With r²SCAN, we obtain for Si-site Co at a full 60° dislocation in Si (space group Fd-3m) (Burgers vector 1/2⟨110⟩, line along ⟨110⟩, glide plane (111), core structure: glide set, with a 5/7 ring and its core atoms paired along the line, one defect per 15.4 Å of line) (remark: not checked against measurements) a Fermi level above the bulk VBM at which the defect in the bulk changes between charge states +1 and 0 of 0.19 eV and a Fermi level above the bulk VBM at which the defect in the bulk changes between charge states 0 and -1 of 0.49 eV. Calculations on Al-site Ga at a full basal ⟨a⟩ screw dislocation in AlN (space group P63mc) (Burgers vector 1/3⟨11-20⟩, line along ⟨11-20⟩, core structure: shuffle set, in the middle of a six-membered ring, one defect per 12.4 Å of line) with r²SCAN (remark: not checked against measurements) yield a charge transition level ε(0/-2) at the dislocation core, relative to the bulk VBM of 4.10 eV.